r2SCAN with HSE06 band edges gives a H interstitial defect (H_i) in CaO4Se [I41/a] a full width at half maximum of the emission band at 300 K for hole capture at charge 0 of 0.84 eV.

r²SCAN gives the (010) surface plane of CsNaMoO4·2H2O [P212121] (top layer half a layer of O, then H, half a layer of O and MoOH) a height of occupied surface states above the valence-band maximum (VBM) of 0.83 eV and a mean tensile surface stress (τ11 + τ22)/2 of -0.2 N/m.

r²SCAN gives the (11-21) surface plane of Pd2Si [P-62m] (top layer PdSi, then 3 Pd and, on the other side, top layer 2 Si, then 2 Pd) an avg. surface energy γs of 1.46 J m⁻² and a mean tensile surface stress averaged over in-plane directions of 1.9 N/m.

r²SCAN gives the (110) surface plane of Ni (top layer half a layer of Ni, then Ni) a sphere-integrated magnetic moment of the topmost nickel atoms of 0.85 μB.